DFT-r2SCAN gives hexagonal Ca4OCl6 (space group P63mc, No. 186) (T/K = 300) an a-axis lattice thermal conductivity of a single 100 nm grain of 0.89 W m⁻¹ K⁻¹, a lattice thermal conductivity κL of an individual 100 nm crystallite along the b axis of 0.89 W m⁻¹ K⁻¹ and a phonon thermal conductivity in the c direction inside one 100 nm grain of 1.0 W m⁻¹ K⁻¹.

DFT-r2SCAN predicts that orthorhombic Ba5(BO3)3Cl (space group C2221, No. 20) has a powder SHG coefficient of 0.49 pm/V, a maximum SHG coefficient d for parallel pump and harmonic polarizations of 0.67 pm/V and a Miller coefficient of 0.054 pm/V.

DFT-r2SCAN gives orthorhombic lithium superoxide a vibrational free energy at 50 K of 73 meV per atom, a vibrational free energy at 100 K of 72 meV per atom, a vibrational free energy at 200 K of 64 meV per atom, a vibrational free energy at 298 K of 49 meV per atom, a vibrational free energy at 600 K of -33 meV per atom and a vibrational free energy at 1000 K of -196 meV per atom.

HSE06 + SOC predicts that positive charge carriers (holes) in monoclinic ZrCl4 (zirconium(IV) chloride) (space group P2/c, No. 13) has a maximum power factor divided by relaxation time at 300 K of 15 ×10¹⁰ W/(m K² s), a maximum power factor divided by relaxation time at 600 K of 22 ×10¹⁰ W/(m K² s) and a maximum power factor divided by relaxation time at 900 K of 24 ×10¹⁰ W/(m K² s).

HSE06 + SOC gives positive charge carriers (holes) in tetragonal LaAgF4 (space group P4/mmm, No. 123) (remark: The holes are so heavy that they may hop rather than move in bands, which the calculation assumes) a Seebeck coefficient α for a doping density of 1e+18/cm³ at 600 K of 859 μV/K, a Seebeck coefficient α for a doping density of 1e+19/cm³ at 600 K of 661 μV/K, a Seebeck coefficient α for a doping density of 1e+20/cm³ at 600 K of 462 μV/K and a Seebeck coefficient α for a doping density of 1e+21/cm³ at 600 K of 263 μV/K.

r²SCAN+rVV10 predicts that orthorhombic ErSCl (space group Pmmn, No. 59) (T/K = 600) has a median speed of heat-carrying phonons along the highest-κ direction of 1.8 km/s and a κ-weighted median phonon lifetime for transport along the most conductive direction of 8.3 ps.

DFT-r2SCAN predicts that CoGe2 (space group Cmce) has a ħω_p of 3.6 eV, a r.m.s. band velocity at the Fermi level of 0.46 ×10⁶ m/s, a spin-summed Fermi-level DOS of 0.34 per eV per atom, an electron–phonon mass-enhancement parameter λ of 0.23, an electron-phonon coupling parameter for transport of 0.23 and a phonon energy ħω where cumulative λtr(ω) reaches λtr/2 of 20 meV.

HSE06 + SOC gives n-type carriers in orthorhombic K2ZrO3 (potassium zirconate) (space group Pnma, No. 62) a maximum power factor divided by relaxation time at 300 K of 3.0 ×10¹⁰ W/(m K² s), a maximum power factor divided by relaxation time at 600 K of 8.7 ×10¹⁰ W/(m K² s) and a maximum power factor divided by relaxation time at 900 K of 16 ×10¹⁰ W/(m K² s).